DFT results

crystal	symmetry	system	functional	result
Lu2CoAl3	P63/mmc	-	r2SCAN meta-GGA	ρλ product along the least favorable axis 29.4 ×10⁻¹⁶ Ω m²
AsPO5	C2/c	-	HSE06 hybrid DFT	calculated Eg (direct) 4.80 eV; calculated electronic band gap Eg with SOC included 4.80 eV
Mg₂HfIn₄	#65	-	r2SCAN meta-GGA	real part of the dielectric constant at a wavelength of 633 nm -6.6; imaginary permittivity ε″ at 633 nm 21
C₁₃H₁₅ClO	#2	-	r2SCAN+rVV10	volume 9 Å³/atom
Y4Pt3Ga16	P4/mmm	-	r2SCAN meta-GGA	CIELAB lightness 82; a* value 1; CIELAB b* 1; C*ab 1
Ag₄Si	#114	-	r2SCAN meta-GGA	silver 4d density of states at the Fermi energy per eV per silver atom 0.021; silicon 3p density of states at the Fermi energy per eV per silicon atom 0.20
C11H12N4S2	P-1	-	r2SCAN+rVV10 shifted to the HSE06 gap	n(0) 1.94; electronic part of the relative permittivity (εel) 3.78; RI at 589 nm 2.10; birefringence Δn at long wavelengths 0.679; birefringence value (Δn) at λ = 589 nm 0.956; threshold energy for direct absorption of 1 per micrometer 2.91 eV
Zr₂RhIr	#63	Ir-193 Mossbauer data	r2SCAN meta-GGA	isomer shift at Ir nuclei with respect to a metallic Ir absorber 2.45 mm/s